{"formula": "NbW2MoSi8", "sg": "Cmmm, #65", "xc": "PET-OMat-S (machine-learned potential)", "remark": "without LO-TO splitting", "highest phonon wavenumber at q = 0 (without LO–TO splitting) [1/cm]": 419}
{"formula": "cubic titanium(IV) carbide", "xc": "PBEsol", "mean density of states in a window of roughly ±0.4 eV centred on EF [states/eV per atom]": 0.161, "orientationally averaged unscreened plasma frequency [eV]": 3.603, "⟨ρλ⟩ (orientational average) [10⁻¹⁶ Ω m²]": 23.19}
{"formula": "SrSnP(100) slab", "sg": "P4/nmm, #129", "case": "4.3 Å film", "xc": "PW91", "mean density of states in a window of roughly ±0.2 eV centred on EF [states/eV per atom]": 0.346}
{"formula": "lithium indium ditelluride(11-20) slab", "sg": "P3m1, #156", "case": "6.9 Å film", "xc": "PBE", "average nearest-neighbour interatomic distance [Å]": 2.724, "film thickness (nucleus to nucleus) [Å]": 5.183, "minimum nearest-neighbour distance [Å]": 2.654}
{"formula": "quartz-type germanium(IV) oxide(0001) slab", "case": "5.7 Å film", "xc": "r2SCAN", "ionisation energy [eV]": 8.5}
{"formula": "HSnPO3", "sg": "Cc, #9", "case": "nanosheet, 2 layers", "xc": "rev-vdW-DF2", "cleavage energy Ecl [J m-2]": 0.3}
{"formula": "cubic CsPbCl3", "sg": "Pm-3m", "xc": "PBE0", "calculated band gap [eV]": 3.5}
{"formula": "ordered W0.5Mo0.5GeSi", "sg": "Amm2, #38", "case": "neutral silicon vacancy (V(Si)) (next to 3 Ge, 3 Mo, 2 Si and 2 W), 36-atom cell, from the pure elements", "xc": "MACE-MPA-0 (machine-learned potential)", "E_f [eV]": 1.8}
{"formula": "copper aluminium ditelluride(11-20) slab", "sg": "R-3m, #166", "case": "6.0 Å film", "xc": "PBE", "mean density of states in a window of roughly ±0.2 eV centred on EF [states/eV per atom]": 0.409}
{"formula": "carbon", "sg": "R-3m, #166", "case": "nanosheet, 2 layers", "xc": "LDA", "remark": "without LO-TO splitting", "highest phonon wavenumber at q = 0 (without LO–TO splitting) [1/cm]": 1618}
{"formula": "Heusler ScCu2In(110) slab", "sg": "Fm-3m, #225", "case": "9.1 Å film", "xc": "PET-OMat-S (machine-learned potential)", "surface energy γ [J m-2]": 1.3}
{"formula": "GdYAl2O6", "sg": "R32, #155", "xc": "PW91", "calculated band gap [eV]": 3.1}
{"formula": "ordered Ta0.5Nb0.5P(010) slab", "sg": "Pc, #7", "case": "9.4 Å film", "xc": "PBEsol", "work function Φ [eV]": 4.0}
{"formula": "Ga2AlP2As(100) slab", "sg": "I-4m2, #119", "case": "3.9 Å film", "xc": "PBEsol", "ionisation energy [eV]": 5.5}
{"formula": "PtNi2(110) slab", "sg": "I4/mmm, #139", "case": "3.7 Å film", "xc": "EAM (force field)", "surface energy γ [J m-2]": 2.4}
{"formula": "ilmenite-type zinc metatitanate(0001) slab", "sg": "R-3, #148", "case": "14.1 Å film", "xc": "PBE", "electron affinity (EA) [eV]": 3.2}